First-principles data

[harmonic transition-state theory on optB88-vdW//rev-vdW-DF2] the reaction Si2H6* + Cl* → SiH3SiH2* + HCl* on Sc/Si-terminated ScSi(010) (axes c < a < b) (remark: the same calculation in rev-vdW-DF2 missed its lab check on barriers; the program warned about an electronic state; a reactant or product has no intact minimum): log10 of the forward rate constant in s⁻¹ (200 °C, per site at unit coverages) = -16.3, log10 of the forward rate constant in s⁻¹ (300 °C, per site at unit coverages) = -11.1, log10 of the forward rate constant in s⁻¹ (400 °C, per site at unit coverages) = -7.5
[rev-vdW-DF2] reaction Mo((CH3)3CNH)(NH3)* → Mo((CH3)3CNH2)(NH2)* on Mo/N-terminated β-Mo2N(001) (remark: the program warned about an electronic state; further bonds break past the saddle): N-H distance in the transition state (breaking bond) = 1.29 Å, N-H distance in the transition state (forming bond) = 1.36 Å, magnitude of the transition state's imaginary frequency (rigid slab) = 1312 cm-1, net Bader charge on the adsorbate in the transition state = -0.14 e, zero-point correction to the forward barrier = -0.14 eV
[r2SCAN-D4//ωB97X-D3(BJ)] gaseous Ti(NCO)4, name: tetrakis(isocyanato)titanium (remark: not checked against measurements): vertical ionization energy = 10.13 eV, adiabatic ionization energy = 10.25 eV, vertical electron affinity = 1.92 eV, adiabatic electron affinity = 2.47 eV, anion vertical detachment energy = 3.01 eV
[HSE06 ΔSCF on r2SCAN geometries] ZnGaInO4 (space group #10), P substitutional on O, Ga and Zn ordered in rows, charge +1, on the O site with 2 Ga at 1.90 Å and 2 Zn at 1.99 to 2.34 Å, atom: P with 1 O at 1.71 Å, 1 Zn at 2.15 Å and 2 Ga at 2.28 Å, part of the defect (remark: such values missed their lab check, which had only other elements): core-level P 2p binding-energy shift (relative to P on O's site at charge -1) = 2.96 eV
[PBEsol ΔSCF on r2SCAN+rVV10 geometries] bare amorphous Al2O3 substrate, Al atom (in C2H6Al; bonded to 2 C, and to 2 O of the surface) of reacted AlMe3 (split into C2H6Al (on Al and O) and CH3 (on Al)), coverage = 0.90/nm2 (remark: its lab check passed, but had no case like this; one small patch, and a learned potential made the glass; its calibration, in a metal, may not carry over; other products may be lower): core-level Al 2p3/2 binding energy (from the vacuum level of the adsorbate-free surface, calibrated to one measured line) = 79.87 eV
[PBEsol on HSE06 geometries] diamond cubic Si (space group Fd-3m), B on Si's site next to Zn on Si's site, charge 0, spin 1/2, about Cs symmetry, nucleus: Si with 4 Si at 2.35 to 2.36 Å, 3.79 Å from the atom with the most spin, mean of 2 alike (remark: the ground state is unsure; probably depends on the cell's size; the isotropic part lacks core polarization): isotropic ²⁹Si hyperfine coupling a = -4.52 MHz, axial ²⁹Si hyperfine coupling b (A∥ = a + 2b) = -2.17 MHz
[harmonic transition-state theory on rev-vdW-DF2] Al(CH3CH(CH2)CH3)Br2(ad) → AlBr2(ad) + CH3CH(CH2)CH3(ad) on γ-TiAl(110) (Al termination) (remark: this method missed its lab check on barriers; the saddle has no imaginary mode on a rigid slab): log10 of the forward rate constant in s⁻¹ (200 °C) = 8.7, log10 of the forward rate constant in s⁻¹ (300 °C) = 9.3, log10 of the forward rate constant in s⁻¹ (400 °C) = 9.7, log10 of the backward rate constant in s⁻¹ (300 °C, per site at unit coverages) = 11.2, log10 of the reaction probability per collision from the gas (300 °C) = 0.0
[LC-ωPBE-D3(BJ)/SMD//B3LYP-D4] the aqueous cleavage of the Si-C bond of SiF3-CH3 (a cluster model of a low-k organosilicate) by water (helped by ethylenediamine), 3 further explicit waters, etchant at 1 mol/L, associative path (remark: this method missed its lab check; the change with temperature is unreliable): log10 of the Eyring rate per bond in s⁻¹ (80 °C, 1 mol/L of etchant) = -8.3
[harmonic transition-state theory on optB88-vdW//rev-vdW-DF2] the reaction Ti(N(CH3)2)2Cl2* + AlCl2* → Ti(N(CH3)2)2Cl* + AlCl3* on Al-terminated Al3Ti(110) (remark: the same calculation in rev-vdW-DF2 missed its lab check on barriers): log10 of the forward rate constant in s⁻¹ (200 °C, per site at unit coverages) = 7.9, log10 of the forward rate constant in s⁻¹ (300 °C, per site at unit coverages) = 8.7, log10 of the forward rate constant in s⁻¹ (400 °C, per site at unit coverages) = 9.3, log10 of the backward rate constant in s⁻¹ (300 °C, per site at unit coverages) = 6.7
[ωB97M-V//ωB97X-D3(BJ)] gas-phase dissociation GeCl(NMe2)2 → GeCl(NMe2) + NMe2 (remark: not checked against measurements): bond dissociation energy at 0 K = 0.86 eV
[B3LYP-D4/C-PCM with no outer waters] aqueous [TiF6]³⁻ ion, spin-1/2 octahedral complex: zero-point energy = 24.1 kJ/mol, harmonic wavenumber of the symmetric stretch of the bonds to Ti = 467 cm-1, coordination number of Ti = 6
[HSE06 on r2SCAN geometries] a-In–Ga–Zn–O with cation ratio In:Ga:Zn = 3:1:2, O atom (bonded to 1 In, 1 Ga and 1 Zn at 1.86 to 2.13 Å), sample 1, generated by quenching, no defect introduced (remark: such values missed their lab check; a learned potential made the glass): quadrupole coupling C_Q of ¹⁷O = 4.05 MHz
[r2SCAN+rVV10] wurtzite AlN containing 8.33 at.% yttrium relative to total cations, (0001) film, -2% epitaxial strain, one Al44Y4N48 SQS supercell, single-domain state (remark: this method missed its lab check): piezoelectric constant d33,f of a clamped film (along its normal) = 3.54 pm/V
[r2SCAN] T′-PdLa2O4 (space group #139), geometry optimized at the r²SCAN level (remark: it has a gap, or nearly one, in some functional, so may be no metal): mean Fermi velocity = 3.86 ×10⁵ m/s
[CCSD(T)//ωB97X-D3(BJ)] gas-phase dissociative electron attachment e⁻ + Mo(O)EtCl → Mo(O)Et⁻ + Cl (remark: not checked against measurements; some of this molecule's thresholds have a large triples correction; a ground state's spin is unsure): thermochemical threshold energy at 0 K = 3.63 eV
[HSE06 on r2SCAN geometries] a-In–Ga–Zn–O with cation ratio In:Ga:Zn = 1:4:1, O atom (bonded to 1 In, 1 Ga and 1 Zn; 3.36 Å from the defect) at an O vacancy (charge 0; the missing O was bonded to 1 In and 2 Ga; nearest metals In at 1.1 Å, Ga at 1.5 Å, Ga at 3.2 Å, Ga at 3.3 Å and Ga at 3.4 Å) (remark: such values missed their lab check; a learned potential made the glass; includes a lasting rearrangement of the glass): quadrupole coupling C_Q of ¹⁷O = 4.00 MHz